{"compound": "SiO2 on Si3N4", "system": "added As atom (bonded to 1 N at 1.81 Å, 1 O at 1.90 Å and 1 Si at 2.51 Å; at the interface) at a Si dangling bond (backed by two N and one O) with As in place of the Si (charge -2; at the interface) in a stack", "method": "PBEsol ΔSCF on HSE06 geometries", "remark": "atoms' shifts narrowly missed their lab check; one small model of the interface", "difference of the As 3d binding energy from that of gaseous AsH3 (the solid's counted from the valence band maximum of amorphous Si3N4, and the gas's from the vacuum level) [eV]": -9.02}